## beta-trisilicon tetranitride (P6₃/m), substitutional P impurity at the N site, 6h N site, charge -2, P relaxed off-centre, no free-carrier scattering, 1×10²⁰ cm⁻³, direction-averaged
HSE06 (partly with r2SCAN force constants) + T-matrix and Boltzmann transport results
remark: the same calculation in r2SCAN missed its lab check on dopants that give free carriers; the defect's scattering is probably a little low; this method makes the pure crystal's conductivity far too high
thermal resistivity increment ΔW (300 K): 7.5 m K/kW